Calculated properties

monoclinic MoWTa<sub>3</sub> (#12) by r²SCAN -> lowest plasmon 14.84 eV